First-principles data

formula; case; method; remark; result
(101) surface of α-cristobalite SiO2 with 4.9 Q³ silanols per nm²; "reaction O-Ga(NMe2)2* + H2O → O-Ga(NMe2)(OH)* + HNMe2 (co-reactant's ligand exchange; following O-H* + Ga(NMe2)3 → O-Ga(NMe2)2* + HNMe2; the grafted Ga is bonded to one O and one OH of the surface), 1.63 nm² cell"; transition-state theory on HSE06-D3(BJ)//r2SCAN+rVV10 with a ωB97M-V cluster correction; "r2SCAN+rVV10 missed its lab check on barriers; a barrierless path may exist; the products lie above the transition state"; "decadic logarithm of the unimolecular rate constant (s⁻¹) for reaction of the adsorbed complex at 100 °C 9.7; decadic logarithm of the unimolecular rate constant (s⁻¹) for reaction of the adsorbed complex at 200 °C 10.3; decadic logarithm of the unimolecular rate constant (s⁻¹) for reaction of the adsorbed complex at 300 °C 10.7; decadic logarithm of the unimolecular rate constant (s⁻¹) for reaction of the adsorbed complex at 400 °C 11.0"
hydroxylated m-HfO2(-111) surface with 2.3 nm⁻² terminal and 2.3 nm⁻² bridging OH; "reaction O-H* + O-InMe2* → (O)2InMe* + CH4 (later ligand exchange; following O-H* + InMe3 → O-InMe2* + CH4; the grafted In is bonded to one O and one OH of the surface), 1.31 nm² cell"; transition-state theory on HSE06-D3(BJ)//r2SCAN+rVV10; r2SCAN+rVV10 missed its lab check on barriers; "base-10 logarithm of the rate constant in s⁻¹ for crossing the activation barrier at 100 °C -8.0; base-10 logarithm of the rate constant in s⁻¹ for crossing the activation barrier at 200 °C -3.5; base-10 logarithm of the rate constant in s⁻¹ for crossing the activation barrier at 300 °C -0.6; base-10 logarithm of the rate constant in s⁻¹ for crossing the activation barrier at 400 °C 1.4"
otherwise H-saturated Si(001)(2×1) containing rebonded SB steps; reaction CH3* + H* → CH4(g) (recombinative desorption) at two neighbouring rebonded atoms at a step's foot (Si-CH3 and Ge-H), 4.73 nm² cell; transition-state theory on RPBE//r2SCAN+rVV10; "r2SCAN+rVV10 missed its lab check on barriers; a state with two lone dangling bonds may have a lower, spin-polarized form"; "log₁₀ of the first-order rate constant for barrier crossing at 400 °C, in s⁻¹ -5.2; log₁₀ of the first-order rate constant for barrier crossing at 600 °C, in s⁻¹ -0.9; log₁₀ of the first-order rate constant for barrier crossing at 800 °C, in s⁻¹ 1.8; log₁₀ of the first-order rate constant for barrier crossing at 1000 °C, in s⁻¹ 3.6"
β-Si3N4(0001) with 6.0 NH2 and 6.0 NH per nm²; etch step (*N)2(*NH)Si(CH3) + HF(g) + H2O(g) → (*N)2SiF(CH3)···*NH2 + H2O(g) (HF adding across the Si-N back bond (to *NH), with H2O as the proton's relay), 1.50 nm² cell; transition-state theory on HSE06-D3(BJ)//r2SCAN+rVV10 with a ωB97M-V cluster correction; "r2SCAN+rVV10 missed its lab check on barriers; a proton is already shared or passed in the adsorbed state; the products lie above the transition state"; "decadic logarithm of the barrier-crossing rate constant in s⁻¹ from the adsorbed state at 25 °C -10.3; decadic logarithm of the barrier-crossing rate constant in s⁻¹ from the adsorbed state at 250 °C -0.9; decadic logarithm of the barrier-crossing rate constant in s⁻¹ from the adsorbed state at 600 °C 4.1"
α-Al2O3(0001) hydroxylated to 15.3 bridging OH/nm²; reaction O-H* + AlH3(NMe3) → O-AlH2(NMe3)* + H2 (first ligand exchange), 1.37 nm² cell; transition-state theory on RPBE//r2SCAN+rVV10; "r2SCAN+rVV10 missed its lab check on barriers; a higher saddle may lie on the way"; "decadic logarithm of the unimolecular rate constant (s⁻¹) for reaction of the adsorbed complex at 100 °C 4.1; decadic logarithm of the unimolecular rate constant (s⁻¹) for reaction of the adsorbed complex at 200 °C 5.9; decadic logarithm of the unimolecular rate constant (s⁻¹) for reaction of the adsorbed complex at 300 °C 7.1; decadic logarithm of the unimolecular rate constant (s⁻¹) for reaction of the adsorbed complex at 400 °C 7.9"
otherwise clean Si(001)-2x1 strained in plane by +3.0%; "reaction SiH2Cl* → SiH2* + Cl* (decomposition of an adsorbed fragment; the group's Cl moves to a surface Si atom that is three or more bonds from its site, and its Si atom bonds to a surface Si atom that is two bonds from its site) at the two atoms of one dimer (Si-SiH2Cl and Si-Cl), 2.51 nm² cell"; transition-state theory on RPBE//r2SCAN+rVV10; "r2SCAN+rVV10 missed its lab check on barriers; a bare dimer is flat rather than buckled in some state; on this stretched face a flat dimer may be lower; the path was followed in a higher electronic state; the reference surface relaxed to a lower form"; "log₁₀ of the first-order rate constant for barrier crossing at 400 °C, in s⁻¹ 5.6; log₁₀ of the first-order rate constant for barrier crossing at 600 °C, in s⁻¹ 7.1; log₁₀ of the first-order rate constant for barrier crossing at 800 °C, in s⁻¹ 8.0; log₁₀ of the first-order rate constant for barrier crossing at 1000 °C, in s⁻¹ 8.7"
Ge(111):H (1 H per top Ge); "etch step (*Ge)2GeF2 + HF(g) + H2O(g) → (*Ge)GeF3 + *GeH + H2O(g) (HF breaking the Ge-Ge back bond, with H2O as the proton's relay; once the site has reacted with 1 HF), 1.25 nm² cell"; transition-state theory on HSE06-D3(BJ)//r2SCAN+rVV10 with a ωB97M-V cluster correction; "r2SCAN+rVV10 missed its lab check on barriers; a lower path may exist"; "decadic logarithm of the barrier-crossing rate constant in s⁻¹ from the adsorbed state at 25 °C -24.4; decadic logarithm of the barrier-crossing rate constant in s⁻¹ from the adsorbed state at 250 °C -9.1; decadic logarithm of the barrier-crossing rate constant in s⁻¹ from the adsorbed state at 600 °C -0.9"
otherwise H-saturated 4H-SiC(0001); reaction PH3(g) → PH2* + H* (dissociative adsorption) at two neighbouring top atoms (bare Si and bare Si), 0.98 nm² cell; transition-state theory on ωB97M-V//r2SCAN+rVV10; "r2SCAN+rVV10 missed its lab check on barriers; a spin crossing wasn't calculated"; "log k (base 10, s⁻¹) referenced to the adsorbed state, T = 1100 °C 12.5; log k (base 10, s⁻¹) referenced to the adsorbed state, T = 1350 °C 12.6; log k (base 10, s⁻¹) referenced to the adsorbed state, T = 1600 °C 12.6"
bare InAs(001)-β2(2×4); "reaction AsH2C(CH3)3(g) → AsHC(CH3)3* + H* (dissociative adsorption; AsHC(CH3)3 goes to the In atom and H to the As atom) at a threefold atom at the trench's edge and the dimer atom that it bears (bare In and bare As), 2.96 nm² cell"; transition-state theory on HSE06-D3(BJ)//r2SCAN+rVV10; r2SCAN+rVV10 missed its lab check on barriers; "log k (base 10, s⁻¹) referenced to the adsorbed state, T = 400 °C 4.5; log k (base 10, s⁻¹) referenced to the adsorbed state, T = 550 °C 6.1; log k (base 10, s⁻¹) referenced to the adsorbed state, T = 700 °C 7.1"
hydroxylated anatase TiO2(001), with 4.7 terminal OH per nm²; "reaction O-Ti(OtBu)3* + H2O → O-Ti(OH)(OtBu)2* + tBuOH (co-reactant's ligand exchange; following O-H* + Ti(OtBu)4 → O-Ti(OtBu)3* + tBuOH; the grafted Ti is bonded to one O and one OH of the surface), 1.28 nm² cell"; transition-state theory on HSE06-D3(BJ)//r2SCAN+rVV10; "r2SCAN+rVV10 missed its lab check on barriers; the products lie above the transition state"; "log k (base 10, s⁻¹) referenced to the adsorbed state, T = 300 °C 9.2; log k (base 10, s⁻¹) referenced to the adsorbed state, T = 400 °C 9.7"
Ru(10-10) with 1.1 F/nm² on the terrace; etch step *RuO + *F → RuOF(g) (the Ru is an adatom, and takes F from the terrace), 0.92 nm² cell; transition-state theory on RPBE//r2SCAN+rVV10; "not checked against measurements; its electronic state is in doubt; r2SCAN+rVV10's magnetism here may be an artefact; the products lie above the transition state"; "log10 of the barrier-crossing rate constant in s⁻¹ at 25 °C 6.0; log10 of the barrier-crossing rate constant in s⁻¹ at 250 °C 8.9; log10 of the barrier-crossing rate constant in s⁻¹ at 600 °C 10.4"
otherwise clean AlAs(110); "reaction In(CH3)2* → InCH3* + CH3* (decomposition of an adsorbed fragment; the group's CH3 moves to a surface Al atom that is three or more bonds from its site, and its In atom bonds to a surface As atom that is two bonds from its site) at two bonded surface atoms (Al-CH3 and As-In(CH3)2), 1.36 nm² cell"; transition-state theory on ωB97M-V//r2SCAN+rVV10; r2SCAN+rVV10 missed its lab check on barriers; "log₁₀ of the first-order rate constant for barrier crossing at 400 °C, in s⁻¹ 9.4; log₁₀ of the first-order rate constant for barrier crossing at 550 °C, in s⁻¹ 9.9; log₁₀ of the first-order rate constant for barrier crossing at 700 °C, in s⁻¹ 10.3"
hydroxylated (111) surface of bixbyite-type In2O3, bearing 3.4 bridging OH groups per square nanometre; "reaction O-InMe2* → O-In(CH2)* + CH4 (hydrogen transfer between ligands; following O-H* + InMe3 → O-InMe2* + CH4; the grafted In is bonded to one O and one OH of the surface), 1.78 nm² cell"; transition-state theory on HSE06-D3(BJ)//r2SCAN+rVV10; "not checked against measurements; a spin crossing wasn't calculated; charge probably enters the slab's conduction band, so it's sensitive to the k-mesh and method; its electronic state is in doubt"; "log₁₀ of the first-order rate constant for barrier crossing at 100 °C, in s⁻¹ -18.5; log₁₀ of the first-order rate constant for barrier crossing at 200 °C, in s⁻¹ -11.8; log₁₀ of the first-order rate constant for barrier crossing at 300 °C, in s⁻¹ -7.4; log₁₀ of the first-order rate constant for barrier crossing at 400 °C, in s⁻¹ -4.3"